Computed values

compound	case	functional	remark	result
CH3NCH2 adsorbed on the Si-terminated Mo3Si(110) surface precovered with 14.8 Si atoms/nm²	surface cell area 1.35 nm²	rev-vdW-DF2	the surface itself rearranges; the layer has a lower arrangement that the search missed	Bader charge on the adsorbate (net) -1.23 e; adsorption-induced work function shift Δφ -0.42 eV; highest-frequency harmonic mode of the adsorbate 3004 cm⁻¹
Mo(PhEt) adsorbed on Mo(321) precovered with 13.2 O per nm²	1.67 nm² cell, PhEt: ethylbenzene	rev-vdW-DF2	the layer has a lower arrangement that the search missed	Bader charge on the adsorbate (net) 0.71 e; adsorption-induced work function shift Δφ -1.13 eV; highest-frequency harmonic mode of the adsorbate 3122 cm⁻¹
Al(CH3)3 on Al/Sc-terminated Al3Sc(111) with 4.3 preadsorbed N(CH3)2 per nm²	surface cell area 1.16 nm²	rev-vdW-DF2	the surface itself rearranges	Bader charge on the adsorbate (net) -0.04 e; adsorption-induced work function shift Δφ 0.70 eV; highest-frequency harmonic mode of the adsorbate 3018 cm⁻¹
W(CO)6 adsorbate on a clean GaN(10-10) substrate	associative (non-dissociative) adsorption at 1.01 nm⁻²	r2SCAN+rVV10	at best metastable, as a reacted form is lower in r2SCAN+rVV10	Bader charge on the adsorbate (net, positive for electron loss) -0.27 e; VL shift upon adsorption -0.32 eV
MoO2Br2 on N(CH3)2-precovered (4.0 nm⁻²) Si-terminated tetragonal MoSi2(112)	surface cell area 1.24 nm²	rev-vdW-DF2	the surface itself rearranges	Bader charge on the adsorbate (net) -2.89 e; adsorption-induced work function shift Δφ 0.54 eV; highest-frequency harmonic mode of the adsorbate 637 cm⁻¹
Rh(CH2CHCH2)(CO)2 adsorbed on Rh(211) precovered with 1.9 CH2CHCH2 per nm²	1.07 nm² cell	rev-vdW-DF2	the layer rearranges into a higher form than its reference, and a lower one may exist	Bader charge on the adsorbate (net) -0.44 e; adsorption-induced work function shift Δφ 0.51 eV; highest-frequency harmonic mode of the adsorbate 3040 cm⁻¹
CH3CHCH2 adsorbed on Ir(211) precovered with 7.3 CO per nm²	1.09 nm² cell	rev-vdW-DF2	the layer rearranges into a higher form than its reference, and a lower one may exist; the layer has a lower arrangement that the search missed	Bader charge on the adsorbate (net) 0.00 e; adsorption-induced work function shift Δφ -0.42 eV; highest-frequency harmonic mode of the adsorbate 3062 cm⁻¹
GaMe3 adsorbed on 4H-SiC(000-1), with one H on each top C atom	associative (non-dissociative) adsorption at 1.02 nm⁻²	r2SCAN+rVV10	-	Bader charge on the adsorbate (net, positive for electron loss) -0.01 e; VL shift upon adsorption 0.02 eV
pyridine adsorbed on hydroxylated α-Al2O3(0001), with 5.1 terminal OH and 5.1 bridging OH per nm²	associative (non-dissociative) adsorption at 0.73 nm⁻²	r2SCAN+rVV10	a bond of the surface opens	Bader charge on the adsorbate (net, positive for electron loss) 0.03 e; VL shift upon adsorption -1.29 eV
SiH2I2 on nickel-terminated δ-Ni2Si(100) (axes b < a < c) with a pre-existing chlorine coverage of 5.7 atoms per nm²	surface cell area 1.05 nm²	rev-vdW-DF2	an adsorbed state may be short-lived; it may split as it lands	Bader charge on the adsorbate (net) 0.19 e; adsorption-induced work function shift Δφ -0.11 eV; highest-frequency harmonic mode of the adsorbate 2184 cm⁻¹
AlCl3 adsorbed on the Al-terminated Al3Ti(110) surface pre-covered by 8.6 Br nm⁻²	surface cell area 1.4 nm²	rev-vdW-DF2	the surface itself rearranges; the layer has a lower arrangement that the search missed; may include a further rebuilding of the surface	Bader charge on the adsorbate (net) -0.03 e; adsorption-induced work function shift Δφ 0.72 eV; highest-frequency harmonic mode of the adsorbate 565 cm⁻¹
HCOO on acac-precovered Ru(0001) (2.5 acac/nm²)	1.59 nm² cell, acac: acetylacetonate	rev-vdW-DF2	-	Bader charge on the adsorbate (net) -0.64 e; adsorption-induced work function shift Δφ -0.17 eV; highest-frequency harmonic mode of the adsorbate 2908 cm⁻¹
Zr(NMe2)4 adsorbed on bare In0.5Ga0.5As(110)	associative (non-dissociative) adsorption at 0.51 nm⁻²	r2SCAN+rVV10	the alloy is an ordered stand-in	Bader charge on the adsorbate (net, positive for electron loss) 0.13 e; VL shift upon adsorption -0.92 eV
TaHCp2(NH) adsorbed on N-terminated ε-TaN(10-11)	-	rev-vdW-DF2	-	Bader charge on the adsorbate (net) -1.09 e; work function change upon adsorption at one adsorbate per 1.96 nm² -0.74 eV
Ru(C6H6) on Al/Ru-terminated RuAl(110)	-	rev-vdW-DF2	-	Bader charge on the adsorbate (net) -0.14 e; work function change upon adsorption at one adsorbate per 1.01 nm² -1.02 eV; highest-frequency harmonic mode of the adsorbate 3107 cm⁻¹
WO2 adsorbed on (112)-oriented, Si-terminated tetragonal WSi2 after prior adsorption of 12.1 O atoms/nm²	surface cell area 1.24 nm²	rev-vdW-DF2	the surface itself rearranges; the layer rearranges into a higher form than its reference, and a lower one may exist; an adsorbed state may be short-lived; may include a further rebuilding of the surface	Bader charge on the adsorbate (net) -1.22 e; adsorption-induced work function shift Δφ 0.10 eV; highest-frequency harmonic mode of the adsorbate 758 cm⁻¹
(CH3)2CHOH adsorbed on pristine Pd(111)	associative (non-dissociative) adsorption at 0.95 nm⁻²	r2SCAN+rVV10	-	Bader charge on the adsorbate (net, positive for electron loss) 0.06 e; ΔWF on adsorption -0.98 eV
SiH4 adsorbed on the Si-terminated TaSi2(10-12) surface pre-covered by 6.5 I nm⁻²	surface cell area 1.53 nm²	rev-vdW-DF2	the surface itself rearranges; an adsorbed state may be short-lived; the search may have missed a lower arrangement of the layer	Bader charge on the adsorbate (net) -0.01 e; adsorption-induced work function shift Δφ -0.04 eV; highest-frequency harmonic mode of the adsorbate 2182 cm⁻¹
NMe3 adsorbed on Si(111), with one H on each top Si atom	coverage 0.87 per nm², intact	r2SCAN+rVV10	-	Bader charge on the adsorbate (net, positive for electron loss) 0.00 e; VL shift upon adsorption -0.22 eV
CH3C(CH3)NCH adsorbed on the Al-terminated NiAl(100) surface	-	rev-vdW-DF2	-	Bader charge on the adsorbate (net) -1.54 e; work function change upon adsorption at one adsorbate per 1.0 nm² -0.91 eV; highest-frequency harmonic mode of the adsorbate 3030 cm⁻¹
SiHI2 on Si-terminated C54 TiSi2(111) with 15.4 preadsorbed F atoms per nm²	surface cell area 1.36 nm²	rev-vdW-DF2	the surface itself rearranges; the layer rearranges into a lower form than its reference; the layer has a lower arrangement that the search missed; may include a further rebuilding of the surface	Bader charge on the adsorbate (net) 0.14 e; adsorption-induced work function shift Δφ -0.33 eV; highest-frequency harmonic mode of the adsorbate 2170 cm⁻¹
CH2CN adsorbate on a Ni/Si-terminated NiSi(010) slab (bulk axes b < a < c)	-	rev-vdW-DF2	-	Bader charge on the adsorbate (net) -1.96 e; work function change upon adsorption at one adsorbate per 1.16 nm² -0.19 eV; highest-frequency harmonic mode of the adsorbate 3007 cm⁻¹
SiH3* on Si-terminated PtSi(011) (b < a < c) at a preadsorbed F coverage of 10.1 nm⁻²	surface cell area 1.58 nm²	rev-vdW-DF2	the surface itself rearranges; the layer rearranges into a lower form than its reference; an adsorbed state may be short-lived; may include a further rebuilding of the surface	Bader charge on the adsorbate (net) 0.61 e; adsorption-induced work function shift Δφ -0.21 eV; highest-frequency harmonic mode of the adsorbate 2224 cm⁻¹
EtSH adsorbed on α-cristobalite SiO2(101) with 4.9 NH2 per nm²	associative (non-dissociative) adsorption at 0.61 nm⁻²	r2SCAN+rVV10	the surface is metastable, as it has a lower form	Bader charge on the adsorbate (net, positive for electron loss) 0.01 e; VL shift upon adsorption 0.18 eV
CF4 adsorbed on bare TiN(111), ending in Ti	coverage 1.08 per nm², intact	r2SCAN+rVV10	the slab's magnetism is unchecked; the slab's magnetism is probably much exaggerated	Bader charge on the adsorbate (net, positive for electron loss) -0.06 e; ΔWF on adsorption -0.17 eV; absolute value of the Hirshfeld magnetic moment on the adsorbate 0.04 μ_B
hydroxylated wurtzite ZnO(10-10) with 3.0 terminal OH, 3.0 bridging OH and 3.0 H2O per nm², with F2 adsorbed	associative (non-dissociative) adsorption at 0.75 nm⁻²	r2SCAN+rVV10	at best metastable, as a reacted form is lower in r2SCAN+rVV10	Bader charge on the adsorbate (net, positive for electron loss) -0.19 e; VL shift upon adsorption 0.38 eV
O2 adsorbate on a clean InAs(110) substrate	associative (non-dissociative) adsorption at 0.64 nm⁻²	r2SCAN+rVV10	a bond of the surface opens	Bader charge on the adsorbate (net, positive for electron loss) -1.34 e; VL shift upon adsorption 0.03 eV; absolute value of the Hirshfeld magnetic moment on the adsorbate 0.00 μ_B
TiF4 adsorbed on Al-terminated γ-TiAl(110) precovered with 3.7 CH3CH(CH2)CH3 per nm²	surface cell area 1.37 nm²	rev-vdW-DF2	the surface itself rearranges; may include a further rebuilding of the surface	Bader charge on the adsorbate (net) -2.11 e; adsorption-induced work function shift Δφ 0.12 eV; highest-frequency harmonic mode of the adsorbate 492 cm⁻¹
W(CH3)(CH) adsorbate on W(110)	-	rev-vdW-DF2	-	Bader charge on the adsorbate (net) -1.05 e; work function change upon adsorption at one adsorbate per 1.14 nm² -0.68 eV; highest-frequency harmonic mode of the adsorbate 2960 cm⁻¹
TaBr5 adsorbate on the Al termination of Al3Ta(110) with an existing CH3CH(CH2)CH3 adlayer (3.6 CH3CH(CH2)CH3 nm⁻²)	surface cell area 1.4 nm²	rev-vdW-DF2	-	Bader charge on the adsorbate (net) -0.17 e; adsorption-induced work function shift Δφ 0.21 eV; highest-frequency harmonic mode of the adsorbate 268 cm⁻¹
Ni(CH3CH(CH3)NC(CH3)NC(CH3)CH3) adsorbed on Al-terminated Ni2Al3(10-11)	-	rev-vdW-DF2	-	Bader charge on the adsorbate (net) -2.97 e; work function change upon adsorption at one adsorbate per 1.93 nm² -0.42 eV; highest-frequency harmonic mode of the adsorbate 3127 cm⁻¹
BCl3 adsorbed on fluorinated rutile GeO2(110), with 5.6 terminal F and 5.6 bridging F per nm²	coverage 0.93 per nm², intact	r2SCAN+rVV10	at best metastable, as a reacted form is lower in r2SCAN+rVV10	Bader charge on the adsorbate (net, positive for electron loss) 0.03 e; VL shift upon adsorption -0.03 eV